DFT results

With optB88-vdW, we obtain for intermetallic NbPt2 in Immm a density of electronic states g(E) within roughly 0.2 eV on either side of the Fermi level of 0.574 states/eV per atom and an average Fermi velocity of 5.989 10⁵ m/s. With GGA-PBEsol, we obtain for the tin germanide SnGe in C2/m (at p = 6 GPa) a density of electronic states g(E) within roughly 0.2 eV on either side of the Fermi level of 0.018 states/eV per atom. With r2SCAN+rVV10, we obtain for the titanium tin telluride TiSnTe4 in P3m1 (+1.5% (0001) biaxial strain) a density of electronic states g(E) within roughly 0.2 eV on either side of the Fermi level of 0.442 states/eV per atom, a strain energy Es of 2.974 meV per atom and an average in-plane normal stress (+ tensile, − compressive) of 1.128 GPa. With LAK, we obtain for the cobalt aluminum germanide Co2AlGe in P4/mmm a density of electronic states g(E) within roughly 0.2 eV on either side of the Fermi level of 0.260 states/eV per atom, an average Fermi velocity of 6.912 10⁵ m/s, a spin polarization near EF of 30.02 % and a max. atomic spin moment ms of 0.840 μB. With r²SCAN, we obtain for NiGe in P213 (remark: doubtful: the average over energy may be far from the value at the Fermi level itself, and can even change the other way) a density of electronic states g(E) within roughly 0.2 eV on either side of the Fermi level of 0.387 states/eV per atom. With r2SCAN+SOC, we obtain for intermetallic Ti3Co2Ir3 in P-62m (uniaxially strained by -3.6% along [0001]) a density of electronic states g(E) within roughly 0.2 eV on either side of the Fermi level of 0.961 states/eV per atom, a strain energy Es of 14.80 meV per atom and a σ (uniaxial, tension positive) of -9.690 GPa. With TM, we obtain for intermetallic ScAuZnAl in F-43m a density of electronic states g(E) within roughly 0.2 eV on either side of the Fermi level of 0.289 states/eV per atom and an average Fermi velocity of 8.252 10⁵ m/s. With LDA, we obtain for the yttrium gallium germanide YGa2Ge2 in P-3m1 a density of electronic states g(E) within roughly 0.2 eV on either side of the Fermi level of 0.286 states/eV per atom. Calculations on C11b PdTi2 with r2SCAN-L yield a density of electronic states g(E) within roughly 0.2 eV on either side of the Fermi level of 0.652 states/eV per atom and an average Fermi velocity of 4.087 10⁵ m/s. With r2SCAN+SOC, we obtain for intermetallic LuCuGa in P63/mmc a density of electronic states g(E) within roughly 0.2 eV on either side of the Fermi level of 0.449 states/eV per atom. With vdW-DF-cx, we obtain for tricopper silicide in P63/mmc a density of electronic states g(E) within roughly 0.2 eV on either side of the Fermi level of 0.260 states/eV per atom and a total-energy difference E − E_I4/mmm of -10.60 meV per atom. With GGA-PBEsol, we obtain for intermetallic Ca2Ga3 in Immm (with the lattice vectors of Ca2Al3) a density of electronic states g(E) within roughly 0.2 eV on either side of the Fermi level of 0.596 states/eV per atom, an orientationally averaged unscreened plasma frequency of 5.426 eV and a (ρλ)_avg over directions of 12.85 10⁻¹⁶ Ω m².